crystal & space group & system & method & remark & result \\
\hline
GeSi$_{5}$ & P$\bar{3}$m1, #164 & uniaxial strain ∥ [0001]: -2% & GGA-PBEsol & doubtful: the gap is so narrow that the bands may be inverted & CBM effective mass 0.29 m_e \\
CdGa4P4Se & Cm & - & GGA-PBEsol & doubtful: it relaxed to a cell whose proportions differ from the given one's by over 8% & hole conductivity effective mass (directional harmonic mean) 0.225 m_e \\
C$_{6}$H$_{12}$N$_{2}$PdS$_{4}$ & P$\bar{1}$, #2 & ε$_{biax}$ = -3% in the (100) plane & rVV10 & - & volume 10.9 Å³/atom \\
V2W2Mo3 & C2/m & -2.25% biaxial strain in the (001) plane, other dimensions held & r²SCAN & - & mean NN distance 2.621 Å; d$_{min}$(W–first shell) 2.617 Å; longest W–X distance (X = first-shell neighbor) 2.709 Å \\